Calculated properties

When Bi substituting for Nb (site 2 of 2) in Nb2TiSiC4 [P3m1] (1 in 8) is calculated with HSE06, the density of states N(E) averaged over approximately EF ± 0.4 eV is 0.335 states/eV per atom. We ran r²SCAN on lutetium incorporated on the scandium sublattice in intermetallic ScNi2Cu4 [I4/mmm] (1 in 4) and found that its density of states N(E) averaged over approximately EF ± 0.4 eV is 0.626 states/eV per atom. When a 2D sheet of NbWTe4 (niobium tungsten telluride) is calculated with r²SCAN, the density of states N(E) averaged over approximately EF ± 0.4 eV is 0.514 states/eV per atom. We ran HSE06 on orthorhombic lanthanum titanium trioxide (remark: doubtful: the cell isn't fully relaxed) and found that its density of states N(E) averaged over approximately EF ± 0.4 eV is 0.308 states/eV per atom. We ran PBEsol on NiSn4Sb5 (nickel tin antimonide) [Fmmm] and found that its density of states N(E) averaged over approximately EF ± 0.4 eV is 0.565 states/eV per atom. When cadmium incorporated on the titanium sublattice in B11 TiAu [P4/nmm] (1 in 16) is calculated with r²SCAN, the density of states N(E) averaged over approximately EF ± 0.4 eV is 0.633 states/eV per atom. We ran r²SCAN on O2 S7 W3 [Cmmm] and found that its density of states N(E) averaged over approximately EF ± 0.4 eV is 0.517 states/eV per atom. When intermetallic Ba2Au [P-3m1] is calculated with HSE06, the density of states N(E) averaged over approximately EF ± 0.4 eV is 0.715 states/eV per atom.